two-layer pseudowollastonite (CaSiO$_3$), +2% (001) biaxial strain, out-of-plane dimension fixed | BEEF-vdW | calculated E$_{gap}$: 4.97 eV